Computed values

perovskite LaLuO3, (111) film at +2% biaxial strain, space group P21/c
functional: r²SCAN+rVV10
remark: not checked against measurements
effective coordination number of Lu: 6
largest displacement of Lu from its ideal site: 0.00 Å
largest displacement of O from its ideal site: 0.73 Å